First-principles data

| formula | space group | method | B0 [GPa] |
|---|---|---|---|
| Ti3HfZr2O2 | Imm2 | MACE-MPA-0 (machine-learned potential) | 139 |
| HgPb2O2I2 | C2/m | LDA | 39 |